Computed values

crystal; case; theory; result
gaseous Rh(O2CH); name: (formato)rhodium; ωB97X-D3(BJ); "shortest central atom–ligand distance d(Rh–O) 2.217 Å; center-to-ligand d_max(Rh–O) 2.222 Å; O–Rh–O valence angle 60 deg"
gaseous RhO(OH)⁻; quartet, anion of: hydroxooxorhodium; ωB97X-D3(BJ); "shortest central atom–ligand distance d(Rh–O) 1.746 Å; center-to-ligand d_max(Rh–O) 2.029 Å; O–Rh–O valence angle 179 deg"
gaseous Rh(OMe)3⁻; doublet, anion of: trimethoxorhodium; ωB97X-D3(BJ); "shortest central atom–ligand distance d(Rh–O) 1.942 Å; center-to-ligand d_max(Rh–O) 1.980 Å; smallest oxygen–rhodium–oxygen angle 97 deg; largest O–Rh–O bond angle 167 deg"